Crystal & Space group & Case & Method & Remark & Result \\
\hline
cubic diamond (carbon) & - & substitutional Co dopant, lowest-energy structure taken separately for each charge & DD-r2SCAN & - & isotropic principal value of the elastic dipole (positive if it expands the crystal) (charge +1, Fermi level at the valence band top) 21.1 eV \\
diamond cubic silicon & - & substitutional Cd dopant, lowest-energy structure taken separately for each charge & DD-r2SCAN & - & isotropic principal value of the elastic dipole (positive if it expands the crystal) (charge -2, Fermi level at the valence band top) 5.8 eV \\
fcc gold & - & substitutional Ta dopant & RPBE & the same calculation in PBEsol missed its lab check & isotropic principal value of the elastic dipole (positive if it expands the crystal) -0.3 eV \\
germanium-I & - & Mg interstitial, in the lowest-energy configuration along its migration path & HSE06 & the same calculation in r2SCAN missed its lab check & isotropic principal value of the elastic dipole (positive if it expands the crystal) (charge +2, Fermi level at the valence band top) 8.6 eV \\
zinc-blende Si$_{0.5}$Ge$_{0.5}$ & - & W interstitial, atomically ordered alloy, global-minimum geometry for each charge state q & r2SCAN & not checked against measurements & isotropic principal value of the elastic dipole (positive if it expands the crystal) (charge +1, Fermi level at the valence band top) 3.9 eV \\
CsCl-type ruthenium aluminide & - & vacancy on the Al sublattice & r2SCAN & not checked against measurements & isotropic principal value of the elastic dipole (positive if it expands the crystal) -6.2 eV \\
B2 NiAl & Pm-3m & Cr on Al's site & RPBE & not checked against measurements & isotropic principal value of the elastic dipole (positive if it expands the crystal) 1.0 eV \\
3C-silicon carbide & F-43m, No. 216 & Co replacing Si, lowest-energy structure taken separately for each charge & HSE06 & not checked against measurements & isotropic principal value of the elastic dipole (positive if it expands the crystal) (charge +1, Fermi level at the valence band top) -1.0 eV \\
body-centered cubic molybdenum & - & substitutional Si dopant & r2SCAN & the same calculation in PBEsol missed its lab check & isotropic principal value of the elastic dipole (positive if it expands the crystal) -6.1 eV \\
Ta & Im-3m & Mg on Ta's site & RPBE & the same calculation in PBEsol missed its lab check & isotropic principal value of the elastic dipole (positive if it expands the crystal) 2.1 eV \\
zinc-blende gallium phosphide & F-43m, No. 216 & vacancy on the Ga sublattice, lowest-energy structure taken separately for each charge & HSE06 & not checked against measurements & isotropic principal value of the elastic dipole (positive if it expands the crystal) (charge -3, Fermi level at the valence band top) -6.4 eV \\
rock-salt titanium carbide & - & Cl replacing C & r2SCAN & not checked against measurements & isotropic principal value of the elastic dipole (positive if it expands the crystal) 16.9 eV \\
Ni (nickel) & Fm-3m, No. 225 & substitutional Cu dopant & RPBE & this method missed its lab check & isotropic principal value of the elastic dipole (positive if it expands the crystal) 1.1 eV \\
α-aluminum & - & substitutional Mn dopant & PBEsol & this method missed its lab check & isotropic principal value of the elastic dipole (positive if it expands the crystal) -5.3 eV \\
Ag & Fm-3m & vanadium (V, which isn't a vacancy) on Ag's site & RPBE & the same calculation in PBEsol missed its lab check & isotropic principal value of the elastic dipole (positive if it expands the crystal) -0.8 eV \\
B1 magnesium oxide & - & Zr replacing Mg, lowest-energy structure taken separately for each charge & DD-r2SCAN & not checked against measurements & isotropic principal value of the elastic dipole (positive if it expands the crystal) (charge +2, Fermi level at the valence band top) 11.6 eV \\